Q: What does PBE give for Li₄O₄Si (Cmcm)?
A: The bulk modulus is 91 GPa.

Task: estimate the LDA result for hexagonal close-packed Re.
Answer: density of states within about 0.2 eV of the Fermi level 0.811 states/eV per atom